compound; space group; system; theory; defect formation energy [eV]
W4Se7Te; Cm; neutral Se vacancy (site 3 of 7), 24-atom cell, from the pure elements; PBE+D3(BJ); 3.3
TaWC2; Pmm2, #25; neutral v_Ta center, pure-element reservoirs, 32-atom supercell; r²SCAN; 5.0
In2Ga3AlN6; Cm; neutral Al interstitial, 36-atom cell, from the pure elements; PET-MAD-S 1.6 (machine-learned potential); 4.9
Mg6CdZnO8; P4/mmm, #123; neutral v_Mg center (site 3 of 3), pure-element reservoirs, 32-atom supercell; PBE; 7.0